Computed values

crystal  space group  system  method  remark  result
AgAlSb4O12  P2/m  Sn substituting for Sb (site 2 of 2), 25% Sn  LDA  doubtful  electronic DOS in a window of about ±0.4 eV centered on the Fermi energy 0.211 states/eV per atom
(001)-oriented IrPt4 surface  I4/m, No. 87  3.9 Å film  MACE-MPA-0 (machine-learned potential)  -  surface energy γ 2.00 J m-2
Al3NAs2  I-4m2, No. 119  silicon replacing arsenic (SiAs), 1 in 10  PBEsol  -  calculated highest occupied to lowest unoccupied eigenvalue gap 0.000 eV
ordered Sn0.5Ge0.5S  P2_1/m, No. 11  -  LDA (VWN)  -  calculated direct gap Eg,dir 0.982 eV
NaTaN2  R-3m  neutral Ta vacancy, 28-atom cell  MS2  doubtful: the moment doesn't fit the electron count, so bands are partly filled on this k-mesh  cell spin magnetic moment 4.551 μB; largest local spin magnetic moment μ_spin 0.388 μB
SrSnS2  P21/c  (010) surface, 17.5 Å film  r²SCAN  -  ionisation energy 4.05 eV
Ge2SiC  Pmn21  -  PBEsol  -  formation energy from the elements 0.22 eV per atom
ordered Zr0.5Hf0.5O2  Pmmn, No. 59  -  MACE-MPA-0 (machine-learned potential)  -  average volume per atom 11.5 A^3/atom